Calculations on Ta4Al5 [I4/mmm] with DFT-r2SCAN yield a cell volume per atom of 16 Å³/atom. Calculations on orthorhombic NdTh2As3 [Immm] with r²SCAN+rVV10 yield a formation energy from the elements of -1.7 eV per atom. With DFT-r2SCAN, we obtain for the (100) surface of Ca3AlAs3 [Pnma] a surface energy σ of 0.5 J m⁻². Calculations on the (30-2) monoclinic SrMg3SnN4 surface [Cm] with DFT-r2SCAN (remark: may be polar) yield a surface energy σ of 1.3 J m⁻². With r²SCAN+rVV10, we obtain for trigonal Li5H4 [P-3m1] a shear modulus of 21 GPa and a tensile modulus of 52 GPa. Calculations on B2 CoGa [Pm-3m] with r²SCAN+DMFT at 600 K with a fixed double counting, paramagnetic, from the conductivity under 0.5 eV yield an effective plasma frequency ω_p from the DMFT optical spectral weight below 0.5 eV of 4.04 eV. With r²SCAN+rVV10, we obtain for tetragonal KLiTe [P4/nmm] a maximum directional lattice thermal conductivity at 300 K from the Boltzmann transport equation with r2SCAN of 3.39 W/(m·K). With r²SCAN with the coupling to phonons, we obtain for rhombohedral Rh3Zn4 [R-3] an electronic specific heat coefficient γ calculated with r2SCAN of 7.82 mJ/(mol K²). With DFT-HSE06, we obtain for monoclinic AgGa(SO4)2 [C2/m] a cell volume per atom of 13 Å³/atom. Calculations on the (20-21) hexagonal Sc3Si5 surface [P-62m] with DFT-r2SCAN yield a surface energy σ of 1.2 J m⁻². Calculations on trigonal Ba3Si6O9N4 [P3] with DFT-r2SCAN yield a lattice thermal conductivity κ_a at 300 K from r2SCAN BTE calculations of 3.63 W/(m·K), a κ_lat,b (300 K, BTE, r2SCAN) of 3.63 W/(m·K), a lattice contribution to the c-axis thermal conductivity at 300 K from Boltzmann transport theory at the r2SCAN level of 2.58 W/(m·K), a r2SCAN BTE mean free path Λ_50 at 50% thermal conductivity accumulation at 300 K of 39.2 nm, a lattice contribution to the thermal conductivity at 300 K (directional average, single isotope per element, r2SCAN + BTE) of 3.30 W/(m·K) and a four-phonon scattering fraction for heat-carrying modes at 300 K from the Boltzmann transport equation with r2SCAN of 7.4 %. With DFT-r2SCAN, we obtain for hexagonal HfNbP [P-62m] a shear modulus of 84 GPa and a tensile modulus of 218 GPa.